Calculated properties

| crystal | case | functional | remark | result |
|---|---|---|---|---|
| gas-phase abstraction by atomic H from Cu(iPr-amd), giving Cu(CH3CH(CH2)NC(CH3)NCH(CH3)CH3) and H2 | iPr-amd: N,N'-diisopropylacetamidinate | transition-state theory with Eckart tunneling on ωB97M-V//ωB97X-D3(BJ) | not checked against measurements; the pair may be trapped as a complex | log10 k_HPL at 100 °C (k in cm³/molecule/s) -13.2 |
| Si_Ga near the a-Al2O3/a-InGaZnO4 interface | a-InGaZnO4 side, 0.3 Å from interface 2, site with 5 O nearest neighbors | HSE06 | one site in one model; a metastable level; the glass itself may hold the carrier; not converged with the cell's size; this method missed its lab check; includes rebonding | vertical charge transition level above the VBM of amorphous InGaZnO4 (charge +2 → +1) 2.94 eV; relaxation energy after the vertical transition from charge +2 to +1 2.03 eV; mass-weighted distortion ΔQ (+2/+1) 16.2 amu^½ Å |
| sapphire (aluminum oxide) | substitutional Pt on the Al site (Pt_Al), net magnetization 2 μB (q = -1), 1 μB (q = -2) | DD-r2SCAN | one charge is never the lowest (negative U) | total mass-weighted distortion ΔQ (-1/-2) 7.73 amu^½ Å; peak atomic displacement for the -1/-2 charge-state pair 0.52 Å |
| gas-phase negative ion formation via e⁻ + NbCl5(AsH3) → NbCl4(AsH3)⁻ + Cl | - | CCSD(T)//ωB97X-D3(BJ) | not checked against measurements; a large triples correction | thermodynamic threshold energy at 0 K 0.36 eV |